Within HSE06 on r2SCAN geometries, a Ga atom (bonded to 5 O; 3.74 Å from the defect) at an O vacancy holding one H (charge -1; as H on metal; the missing O was bonded to 2 In and 2 Zn; nearest metals Zn at 1.9 Å, In at 2.0 Å, In at 2.5 Å, Zn at 2.8 Å and In at 3.5 Å) in amorphous InGaZnO₄ generated with a cooling rate of 270 K/ps (remark: such values missed their lab check; a learned potential made the glass; metals trap two of the electrons, and in HSE06 such forms are almost never as stable as charge +1; includes a lasting rearrangement of the glass) is found to have a C_Q (e²qQ/h) of ⁷¹Ga of -24.9 MHz.
a freestanding AlN thin film with (112̄0) orientation and 5 cation layers derived from the wurtzite structure (P63mc) (clean slab) was studied in r2SCAN+rVV10 (remark: not checked against measurements; the k-mesh can miss a band edge), where its energy from the valence band maximum to the vacuum level (average of both surfaces) equals 5.87 eV, its χ (mean of both faces) equals 2.62 eV and its calculated energy band gap (counting any surface states) equals 3.25 eV.
gaseous Ta(NtBu)F2⁻ (anion of: (tert-butylimido)difluorotantalum) was studied in ωB97M-V//ωB97X-D3(BJ), where its spin degeneracy of the electronic ground state equals 1.
the reaction of [Au(H₂O)₂]⁺ with C₂H₇NO in water to give [Au(C₂H₇NO)(H₂O)]⁺ and H₂O (ligand, in any protonation state: ethanolamine) was studied in LC-ωPBE-D3(BJ)/SMD//B3LYP-D4 with no outer waters (remark: the same calculation in ωB97M-V/SMD missed its lab check; the method's mean absolute error on like measurements is 8.8 log units), where its common logarithm of the equilibrium binding constant at 25 °C equals 14.8.
Within r2SCAN, an H atom (neighbours Ga at 1.56 Å (which has 3 O), Zn at 2.06 Å (4 O); nearest O at 2.29 and 2.68 Å) at interstitial H (charge -1; as H on metal; nearest metals Ga at 1.6 Å, Zn at 2.1 Å, Ga at 2.6 Å, Zn at 2.7 Å and Ga at 3.1 Å) in amorphous oxide with a metal composition of In:Ga:Zn = 1:1:2 (remark: such values missed their lab check, which had only other elements; a learned potential made the glass; usually not the lowest form at this charge) is found to have a quadrupolar coupling C_Q(²H) of 0.085 MHz and an electric-field-gradient (EFG) asymmetry η of 0.08.
Within transition-state theory on ωB97M-V//r2SCAN+rVV10, (benzene)(1,3-cyclohexadiene)ruthenium adsorbed on a full inhibitor layer of acetic acid (bound by AcOH + OH* → C2H3O2* + H2O; 0.7 per nm²) on methyl-terminated amorphous SiO₂ with residual OH (2.8 Si-CH₃ and 1.4 OH per nm²), a model of SiOCH (1.45 nm² surface unit cell, gas-phase pressure of 10 Pa) (remark: not checked against measurements; one patch of a glass that a learned potential made; the slab may have a lower form; with estimated vibrations) is found to have a log10 of the equilibrium fractional coverage by the intact molecule at 250 °C, ignoring reactions of -8.3.
an isolated pair of neutral P and In atoms (lowest electronic state found, head-on collision, by centre-of-mass energy) was studied in scalar-relativistic Hartree-Fock (remark: not checked against measurements), where its distance of closest approach at 1 eV equals 2.054 Å, its distance of closest approach at 3 eV equals 1.892 Å, its distance of closest approach at 10 eV equals 1.621 Å, its distance of closest approach at 30 eV equals 1.334 Å, its distance of closest approach at 100 eV equals 1.032 Å and its distance of closest approach at 300 eV equals 0.799 Å.
The reaction SiMe3(NEt2) → C7H18NSi* + H* (by C-H scission; SiMe3(NEt2) = (diethylamino)trimethylsilane) on bare Ru(0001) (1.01 nm² cell) was studied in r2SCAN+rVV10, where its d_TS(C–H) of the bond cleaved in the reaction equals 1.43 Å, its minimum possible magnitude of the transition state's imaginary frequency equals 858 cm-1 and its ZPE correction to the transition-state energy, relative to the separated reactants equals -0.19 eV.
Within harmonic transition-state theory on rev-vdW-DF2, the reaction Al(acac)(CH3)* → Al(acac)* + CH3* on Cu(111) (acac: acetylacetonate) (remark: this method missed its lab check on barriers) is found to have a decadic logarithm of the forward rate coefficient in s⁻¹ at 200 °C of 0.3, a decadic logarithm of the forward rate coefficient in s⁻¹ at 300 °C of 2.4, a decadic logarithm of the forward rate coefficient in s⁻¹ at 400 °C of 3.8 and a log10 k_b (s⁻¹ per site, unit coverages) at 300 °C of 9.7.
H⁺ release from aqueous [Cd(H₂PO₄)(H₂O)₅]⁺ to form dissolved [Cd(HPO₄)(H₂O)₅] (ligand, in any protonation state: phosphate) was studied in PBE0-D3(BJ)/SMD//B3LYP-D4 with 12 explicit outer waters (remark: the same calculation in ωB97M-V/SMD missed its lab check; the method's mean absolute error on like measurements is 2.2 log units), where its acid ionization constant (pK_a) at 25 °C equals 4.1.
Within rev-vdW-DF2, chlorine adatom on free-standing monolayer hexagonal BN (remark: the conduction band edge is a weakly bound state; such values missed their lab check) is found to have a (+/0) thermodynamic transition level below the conduction band edge of 5.32 eV and a (0/-) thermodynamic transition level below the conduction band edge of 2.84 eV.
The F–P complex (F(O)–P(Si)) in sinoite (Si₂N₂O) (charge state 0) was studied in r2SCAN, where its Bader charge of one Si atom 3.2 Å from the defect center equals 3.12 e, its Bader charge of one N atom 3.8 Å from the defect center equals -2.31 e, its Bader charge of one N atom 3.9 Å from the defect center equals -2.31 e, its Bader charge of one O atom 3.9 Å from the defect center equals -1.64 e, its Bader charge of one O atom 4.1 Å from the defect center equals -1.65 e and its Bader charge of one N atom 4.3 Å from the defect center equals -2.31 e.
Within r2SCAN+rVV10, silver (111) surface, bare before adsorption, with 1.2 × 10¹⁴ Cl atoms/cm² adsorbed (lateral cell area of 0.86 nm²) (remark: from a provisional projection) is found to have a pre-modification mean ICOHP of the Ag-Ag back bonds that survive, at surface Ag that becomes bonded to 1 added Cl of -0.62 eV and a back-bond strength as mean ICOHP after modification, intact Ag–Ag bonds of surface Ag bonded to 1 added Cl of -0.58 eV.
Within transition-state theory on ωB97M-V//r2SCAN+rVV10, the ligand transfer F* + AlCl(CH3)2 → CH3* + AlFCl(CH3), which hands CH3 to a top Al atom (originally bonded to 3 O and 3 F) on (0001) surface of fluorinated α-Al₂O₃, 15.3 F atoms/nm² (lateral cell area of 1.37 nm²) (remark: r2SCAN+rVV10 missed its lab check on barriers; a surface atom is also pulled from its site; the products lie above the transition state) is found to have a log10 of the reaction rate per free site (s⁻¹) from the gas at 1 Torr and 150 °C of -15.9, a log10 of the reaction rate per free site (s⁻¹) from the gas at 1 Torr and 250 °C of -12.8, a log10 of the reaction rate per free site (s⁻¹) from the gas at 1 Torr and 350 °C of -10.7, a log10 of the surface reaction rate constant in s⁻¹ at 150 °C, from the adsorbed state of -8.0, a log10 of the surface reaction rate constant in s⁻¹ at 250 °C, from the adsorbed state of -4.1 and a log10 of the surface reaction rate constant in s⁻¹ at 350 °C, from the adsorbed state of -1.5.
Within r2SCAN+rVV10 with HSE06 band edges, interstitial F (Fᵢ) in AlIn₃As₄ (P4̄3m, cubic) (alloy with an ordered atomic arrangement) (remark: a lower state may be missing; a charge may not be stable; a further charge may be stable) is found to have a highest stable charge state of 1 e and a lowest value of q among the stable charge states of -1 e.
the gas-phase dissociation SnMeBr2⁺ → SnBr2 + CH3⁺ was studied in ωB97M-V//ωB97X-D3(BJ) (remark: not checked against measurements), where its dissociation energy (T = 0 K) equals 3.19 eV.
Within scalar-relativistic ωB97M-V, an isolated system of one neutral rhodium atom and one neutral bismuth atom (lowest electronic state found, head-on collision, vs. center-of-mass energy) (remark: not checked against measurements; lacks spin-orbit coupling, which matters here) is found to have a distance of closest approach at 1 eV of 2.006 Å, a distance of closest approach at 3 eV of 1.911 Å, a distance of closest approach at 10 eV of 1.745 Å, a distance of closest approach at 30 eV of 1.539 Å and a distance of closest approach at 100 eV of 1.270 Å.
An O atom (bonded to 1 In, 1 Ga and 2 Zn; to 1 Ga and 2 Zn without the defect; 3.86 Å from the defect) at interstitial H (charge +1; as a hydroxyl; nearest metals Zn at 2.3 Å, Zn at 2.4 Å, Zn at 2.4 Å, In at 2.5 Å and Zn at 2.6 Å) in amorphous oxide with a metal composition of In:Ga:Zn = 1:1:4 was studied in LAK on r2SCAN geometries (remark: such values missed their lab check; a learned potential made the glass; includes a lasting rearrangement of the glass), where its nuclear quadrupole coupling constant C_Q of ¹⁷O equals 3.38 MHz.
Within rev-vdW-DF2, V_Hf defect in a suspended 1T-HfSe₂ monolayer (remark: depends on the cell's size; not checked against measurements) is found to have an E_f (q = 0) vs. hcp Hf of 5.88 eV, a formation energy of the neutral defect under Hf-rich conditions of 5.88 eV and a formation energy of the neutral defect under Se-rich conditions of 2.06 eV.
Within LDA, the polar Pca2₁ phase of ZrO₂ with 12.5 cat.% Al and F on 6.25% of anion sites (zero stress, single Zr₂₈Al₄O₆₀F₄ SQS, single domain, axis 1 ∥ long axis, axis 3 ∥ P (fluorite reference)) (remark: not checked against measurements; the polar phase is strongly distorted; a more distorted form of the stress-free polar phase is lower) is found to have a film piezoelectric modulus d33,f under substrate clamping, along c of -7.76 pm/V.
Within PBEsol, randomly placed interstitial O atoms in TaSi2 (P6222) (5.8 per 100 lattice sites) (remark: the interstitials may not be on their most stable site) is found to have a d_min(O–O) of 2.32 Å, a minimum O–Ta nearest-neighbor distance of 2.03 Å, a minimum O–Si nearest-neighbor distance of 1.66 Å, a d_min(Ta–Ta) of 2.96 Å, a minimum Ta–Si nearest-neighbor distance of 2.47 Å and a d_min(Si–Si) of 2.37 Å.
Within transition-state theory on ωB97M-V//r2SCAN+rVV10, MoO2Cl2 adsorbed on a full inhibitor layer of CF3COOH (bound by CF3COOH + NH2* → C2O2F3* + NH3; 3.4 per nm²) on amorphous Si₃N₄ with 4.3×10¹⁴ cm⁻² NH₂ and 4.3×10¹⁴ cm⁻² NH (lateral cell area: 1.16 nm²) (remark: not checked against measurements; one patch of a glass that a learned potential made; the slab has a lower form; with estimated vibrations) is found to have an Arrhenius E_des for intact molecular desorption at 400 °C of 0.80 eV, a log10 of the molecular desorption rate constant in s⁻¹ at 250 °C of 10.0, a log10 of the molecular desorption rate constant in s⁻¹ at 400 °C of 11.7 and a log10 of the molecular desorption rate constant in s⁻¹ at 550 °C of 12.8.
Within ωB97M-V/SMD//B3LYP-D4, the first transition state for Si–O bond cleavage in Si(OSiH₃)(OH)₂-OSiH₃ (SiO₂ cluster model) by HF in water (no further explicit waters, etchant at 1 mol/L, associative path; at this point: Si-F forms and H transfer) is found to have a Si–O(leaving group) Wiberg bond index of 0.71, an IAO atomic charge at the Si centre of 1.95 e, an IAO atomic charge on the departing O atom of -1.02 e and a WBI of the forming Si–F bond of 0.20.
Within r2SCAN+rVV10, a single Cl adatom on bare cubic TaN(100), distorted (remark: this method missed its lab check on barriers; the program warned about an electronic state; the slab's magnetism may be an artefact; a soft, vacancy-free slab, unlike the real crystal) is found to have a lowest hopping diffusion barrier of 0.365 eV and a second-lowest directional hopping barrier for surface diffusion of 0.536 eV.